Crystal; Symmetry; Case; Functional; Remark; Result; expt.
SrIr3In2; P6/mmm; -; r2SCAN+rVV10; -; electronic density of states near the Fermi level (within about 0.2 eV) 0.565 states/eV per atom; -
alpha-iron(III) oxide; R-3c; pressure: 2.5 GPa; vdW-DF-cx; doubtful: the result may owe much to the strain of another method's geometry; "electronic density of states near the Fermi level (within about 0.2 eV) 0.848 states/eV per atom; spin polarization P close to the Fermi level -99.07 %; largest atomic spin magnetic moment 0.950 μB"; Fe2O3 (α, corundum, R-3c) at ambient pressure: ordered moment 5 μB (for Fe, approximate, neutron diffraction)
Ba2IrO4; I4/mmm; (100) biaxial strain, ε = +1.6%; hybrid DFT (HSE06); -; "electronic density of states near the Fermi level (within about 0.2 eV) 0.315 states/eV per atom; elastic strain energy 0.934 meV atom⁻¹; mean biaxial stress (tension positive) 1.199 GPa"; -
WMoP2Sb2; Cm; (001) biaxial strain, ε = +2.4%; DFT (LDA); -; electronic density of states near the Fermi level (within about 0.2 eV) 0.267 states/eV per atom; -
Ta4ZnSnC2; P-6m2; -; BEEF-vdW; -; electronic density of states near the Fermi level (within about 0.2 eV) 0.528 states/eV per atom; -
La2Ni3MnGa4; P-4m2; -; MS-B86bl; -; "electronic density of states near the Fermi level (within about 0.2 eV) 0.775 states/eV per atom; spin polarization P close to the Fermi level 9.18 %; largest atomic spin magnetic moment 3.648 μB"; -
B2 RuGa; Pm-3m; -; SCAN; -; "electronic density of states near the Fermi level (within about 0.2 eV) 0.814 states/eV per atom; mean carrier speed at the Fermi energy 5.241 10⁵ m/s"; -
Ti2NbVSi4; Pmmm; (010) biaxial strain, ε = -1.5%; hybrid DFT (HSE06); -; electronic density of states near the Fermi level (within about 0.2 eV) 0.299 states/eV per atom; -
In2Ga2AsSb3; R-3m; under uniaxial strain of -1.5% in the [0001] direction; hybrid DFT (HSE06); doubtful; electronic density of states near the Fermi level (within about 0.2 eV) 0.441 states/eV per atom; -
Ir4Al5; P-1; -; DFT (PBEsol); doubtful: it relaxed to a cell whose proportions differ from the given one's by over 8%; electronic density of states near the Fermi level (within about 0.2 eV) 0.296 states/eV per atom; -
PtFeP2; P2_1/m; -; DFT (r2SCAN); -; "electronic density of states near the Fermi level (within about 0.2 eV) 0.321 states/eV per atom; spin polarization P close to the Fermi level 52.16 %; largest atomic spin magnetic moment 0.484 μB"; -
Ta7Mo; C2/m; -; DFT (r2SCAN); -; electronic density of states near the Fermi level (within about 0.2 eV) 1.068 states/eV per atom; -
La2FeAlSe6; Fm-3m; -; DFT (r2SCAN); -; "electronic density of states near the Fermi level (within about 0.2 eV) 0.546 states/eV per atom; spin polarization P close to the Fermi level -34.94 %; largest atomic spin magnetic moment 3.247 μB"; -
RuAl2; Cmcm; -; DFT (r2SCAN); -; "electronic density of states near the Fermi level (within about 0.2 eV) 0.327 states/eV per atom; Hill-averaged shear modulus G_H 101.1 GPa; E_VRH 255.4 GPa; energy difference ΔE with respect to the Fddd phase 84.80 meV atom⁻¹; Poisson's ratio (Hill) 0.263; polycrystalline longitudinal sound velocity 7.101 km s⁻¹"; -
CaAuLi3; I4mm; -; DFT (r2SCAN); -; "electronic density of states near the Fermi level (within about 0.2 eV) 0.485 states/eV per atom; Hill-averaged shear modulus G_H 10.24 GPa; E_VRH 26.61 GPa; elastic tensor component C11 39.69 GPa; elastic tensor component C12 22.28 GPa; elastic tensor component C13 14.49 GPa"; -
Pt7Ge; Fm-3m; -; DFT (PBEsol); -; "electronic density of states near the Fermi level (within about 0.2 eV) 1.085 states/eV per atom; Hill-averaged shear modulus G_H 56.94 GPa; E_VRH 159.2 GPa; elastic tensor component C11 323.9 GPa; elastic tensor component C12 228.9 GPa; elastic tensor component C44 64.30 GPa"; -
UPt2Sn; P6_3/mmc; (0001) biaxial strain, ε = +2.4%; WC; -; "electronic density of states near the Fermi level (within about 0.2 eV) 1.588 states/eV per atom; spin polarization P close to the Fermi level 41.93 %; largest atomic spin magnetic moment 1.220 μB"; -
B4P2NSb; P3m1; -; DFT (r2SCAN); -; electronic density of states near the Fermi level (within about 0.2 eV) 0.146 states/eV per atom; -
Pu2Rh2In; P4/mbm; +0.8% uniaxial strain along [100]; DFT (PBEsol); -; "electronic density of states near the Fermi level (within about 0.2 eV) 2.723 states/eV per atom; spin polarization P close to the Fermi level 82.29 %; largest atomic spin magnetic moment 4.563 μB; elastic strain energy 0.281 meV atom⁻¹; σ (uniaxial, tension positive) 0.549 GPa"; -
InAlS2; I4/mcm; -; rev-vdW-DF2; -; electronic density of states near the Fermi level (within about 0.2 eV) 0.078 states/eV per atom; -
Ce2GeBr2; P-3m1; -; rev-vdW-DF2+SOC; -; "electronic density of states near the Fermi level (within about 0.2 eV) 3.019 states/eV per atom; largest atomic spin magnetic moment 0.775 μB; highest atom-resolved orbital moment m_L in absolute value 0.663 μB"; -
La2Fe2CoPtB4; C222; under uniaxial strain of -0.75% in the [001] direction; vdW-DF3-opt1; -; electronic density of states near the Fermi level (within about 0.2 eV) 0.502 states/eV per atom; -
Ca3RhCu; P21/m; +1.6% biaxial strain in the (100) plane; DFT (r2SCAN); doubtful; electronic density of states near the Fermi level (within about 0.2 eV) 0.348 states/eV per atom; -
NiRhAl4; P3m1; -; DFT (LDA); doubtful; electronic density of states near the Fermi level (within about 0.2 eV) 0.436 states/eV per atom; -
Ti2ZnN; P6_3/mmc; +2.25% shear deformation between [0001] and [11-20]; DFT (PBEsol); -; "electronic density of states near the Fermi level (within about 0.2 eV) 0.539 states/eV per atom; elastic strain energy 1.806 meV atom⁻¹; τ 1.974 GPa"; -
CaRhFeAsP; Imm2; +0.75% shear deformation between [010] and [001]; DFT (PBEsol); doubtful: it relaxed to a cell whose proportions differ from the given one's by over 8%; "electronic density of states near the Fermi level (within about 0.2 eV) 0.485 states/eV per atom; elastic strain energy 0.162 meV atom⁻¹; τ 0.471 GPa"; -
Ba2Pd2Ag; C2/c; -; PBEsol+SOC; -; electronic density of states near the Fermi level (within about 0.2 eV) 0.448 states/eV per atom; -
Ba2Zr2N5; P4/mmm; -; SCAN; -; electronic density of states near the Fermi level (within about 0.2 eV) 0.621 states/eV per atom; -
CoCuAs; F-43m; -; optPBE-vdW; -; "electronic density of states near the Fermi level (within about 0.2 eV) 0.953 states/eV per atom; mean carrier speed at the Fermi energy 3.996 10⁵ m/s; Hill-averaged shear modulus G_H 25.55 GPa; E_VRH 71.85 GPa; elastic tensor component C11 145.6 GPa; elastic tensor component C12 118.1 GPa"; -
TaMoB; Cmcm; -; LAK; -; electronic density of states near the Fermi level (within about 0.2 eV) 0.301 states/eV per atom; -
Hf2Ge; I4/mcm; +1.5% uniaxial strain along [001], other dimensions held; DFT (PBEsol); doubtful; electronic density of states near the Fermi level (within about 0.2 eV) 0.411 states/eV per atom; -
BaIrGeO6; P312; +2% biaxial strain in (0001), no Poisson relaxation; vdW-DF-C09; -; "electronic density of states near the Fermi level (within about 0.2 eV) 0.677 states/eV per atom; spin polarization P close to the Fermi level 33.01 %; largest atomic spin magnetic moment 0.750 μB"; -